a-Si:H (10% H, H12Si108 cell), reaction Si-Si + H2S → Si-SH + H-Si of one molecule with one Si-Si bond, at one 2.35 Å bond picked for a low transition state, with the attacked Si bonded to 4 Si, and the leaving Si to 4 Si at angles of 99°, 104° and 119° to the bond, in the product; r2SCAN+rVV10 (remark: a learned potential made the glass; other bonds change too); Si(attacked)–Si(leaving) distance 3.08 Å; distance of the molecule's sulfur atom from the attacked silicon atom 2.12 Å; separation between the incoming molecule's S and the transferred H 3.03 Å; r(leaving Si···transferred H) 1.60 Å